Simulation summary

Crystal & Space group & Case & Functional & Remark & Computed E_gap [eV] \\
\hline
TiNb2Ga & P4/mmm & - & r²SCAN & - & 0.00 \\
CrSbF6 & No. 148 & +3% [1-100]/[0001] shear strain & HSE & doubtful: the k-points may have missed a band edge, or a crossing of bands & 4.35 \\